Calculated properties

At the PBEsol ΔSCF on HSE06 geometries level, an added O atom (bonded to 1 H at 0.97 Å and 2 Ga at 1.99 to 2.01 Å; 0.6 Å into the amorphous SiO2 from the interface at the Ga face (0001) of GaN) at a Ga dangling bond (backed by three N) with added OH (charge 0; 0.4 Å into the amorphous SiO2 from the interface at the Ga face (0001) of GaN) in a stack of SiO2 on the polar faces of GaN (remark: atoms' shifts narrowly missed their lab check; one small model of the interface) shows an O 1s chemical shift from the average binding energy in the bulk-like region of the amorphous SiO₂ in the absence of the defect of -0.23 eV, an initial-state term of the O 1s XPS chemical shift, measured from the mean peak position within the amorphous SiO₂ layer of the model without the defect of 0.92 eV and a final-state relaxation component of the oxygen 1s photoemission shift from the average line inside the amorphous SiO₂ before the defect is introduced of -1.15 eV.
According to r²SCAN + transition-state theory, H interstitial in 5:1:6 (In:Ga:Zn) amorphous In-Ga-Zn oxide (remark: a learned potential made the glass; the activation energy is too high, to judge by measurements) has a sample-to-sample spread (σ) of the diffusion activation energy E_a, q = +1, over 100–400 °C of 0.14 eV.
According to r²SCAN+rVV10, an antiparallel bilayer of CdCl2 on HfSe2 with its upper layer shifted 5/6 of the cell's long diagonal from AbC CbA stacking (sites lettered from the bottom, anions in capitals, strained to a common lattice, AbC AcB is at 1/3) (remark: not checked against measurements) has a stacking energy with respect to AbC AcB of 42.82 meV per unit cell, a d_int (distance between the layers' facing atomic planes) of 3.471 angstrom and a dipole potential step (upper vacuum relative to lower vacuum) of 58.8 mV.
At the ωB97X-D3(BJ) level, the gas-phase formation of Nb(NH₂)₂F₃ and HF from Nb(NH₂)F₄ and NH₃ by protonolysis shows a Nb-N bond length in the first product (bond formed by the reaction) of 1.96 angstrom, a MBO(Nb–N) for the new bond in the first product of 1.10, a net atomic charge of Nb in the first product by Hirshfeld partitioning of 1.02 e, a d(H–F) of the new bond in the second product of 0.93 angstrom and a Mayer bond order of the second product's new hydrogen–fluorine bond of 0.97.
According to LAK on r²SCAN geometries, an O atom (bonded to 3 In and 1 Zn; 2.69 Å from the defect) at interstitial H (charge +1; as a hydroxyl; nearest metals Ga at 2.3 Å, In at 2.5 Å, Zn at 2.5 Å, In at 2.8 Å and In at 3.4 Å) in glassy InGaZnO₄ (remark: such values missed their lab check; a learned potential made the glass; includes a lasting rearrangement of the glass) has a ¹⁷O QCC (C_Q) of 2.60 MHz.
At the r²SCAN+rVV10 on rev-vdW-DF2 geometries level, an ordered monolayer of the phosphonic acid C11H25O4P (R-PO(OH)2 → RPO3H* + ½ H2, R = 11-hydroxyundecyl) on bare Rh(111) substrate (3.22 molecules per nm², 1 per cell) (remark: this kind of calculation missed its lab check; such changes were mostly too negative) shows a work function change upon coating of -0.90 eV.
According to HISS + one-dimensional multiphonon theory with HSE06 coupling, Zr on Y's site in cubic Y2O3 (Ia-3) (on the Y site with 6 O neighbours at a mean 2.28 Å, net spin 1 μB at charge 0 and 0 μB at charge -1, in a metastable form at charge -1) (remark: a lower electronic state was found; such values missed their lab check badly, and real capture can be far faster) has a σ_n(T = 300 K) for direct multiphonon capture of an electron at a defect of charge 0 of 1.6e-17 cm².
According to DFT (r2SCAN), P on Si's site next to a vacancy of Si in 4H-SiC (P63mc) (in its lowest form at each charge) (remark: not checked against measurements) has a V_rel (q = -2, E_F = VBM) of 1.5 Å³, a ΔV_rel (q = -2, E_F = E_C) of 0.8 Å³, a linear strain dependence of the formation energy under in-plane biaxial tension on (001), defect charge -2, Fermi level pinned at the valence band edge of 42 meV/%, a rate of change of the formation energy with uniaxial-stress tensile strain along [100], q = -2, Fermi energy at the valence band edge, lowest value over orientations of -7 meV/% and a max ∂E_form/∂ε for [100] uniaxial stress, tension positive, maximum taken over orientations, charge state q = -2, ε_F = VBM of 35 meV/%.
According to G₀W₀@r²SCAN + r²SCAN relaxation energies, P on Mg's site in MgAl2O4 spinel (Fd-3m) (remark: the host's gap may be too narrow; not converged with the cell's size; not checked against measurements) has a trap level E_t − E_v (0/-) of 6.36 eV.
According to r²SCAN with half a core hole, an O atom (neighbours Zn at 1.97 Å (which has 5 O), Zn at 2.02 Å (4 O), Zn at 2.05 Å (4 O), Zn at 2.15 Å (5 O)) in amorphous In-Zn oxide (In:Zn = 1:5) (defect-free, quenched sample 3, 1 eV broadening, energy scale calibrated to ZnO's measured peak) (remark: not checked against measurements; a learned potential made the glass) has an absolute height of the 1st of 4 peaks in the oxygen K-edge absorption spectrum of 1.12 Mb, an O K-edge XAS peak cross-section (peak 2 of 4) of 0.83 Mb, an O K-edge NEXAFS cross section at the 3rd of 4 maxima of 0.62 Mb and an O K-edge XAS peak cross-section (peak 4 of 4) of 0.66 Mb.
According to LAK ΔSCF on r²SCAN geometries, a Ga atom (neighbours O at 1.83, 1.83 and 1.86 Å; H at 1.63 Å; nearest metal Zn at 3.07 Å; 1.63 Å from the defect) at interstitial H (charge -1; as H on metal; nearest metals Ga at 1.6 Å, Zn at 1.8 Å, Ga at 3.0 Å, Ga at 3.1 Å and Ga at 3.2 Å) in amorphous Ga-Zn mixed oxide with a molar Ga-to-Zn ratio of 2:1 (remark: not checked against measurements; a learned potential made the glass; usually not the lowest form at this charge; includes a lasting rearrangement of the glass; without the cell's charged background, about 0.2 eV higher per unit of positive charge) has a Ga 2p core-level shift (CLS) from the mean Ga binding energy in the pristine film of 0.04 eV.
According to DFT (PBEsol), the band of the C-C stretch of CH3 bonded to C (mixed with the rock of CH3 bonded to C; the highest in wavenumber of 3 such; one mode per cell) at the reacting site after the step Si-H* + Hf(NEtMe)4 → Si-Hf(NEtMe)3* + HNEtMe on Si(100)-(2×1):H with one H bonded to each Si of every dimer (1.2 nm² cell) (remark: not checked against measurements; the product may have lower forms) has an IR intensity per cell with the field normal to the surface of 1.1 km/mol.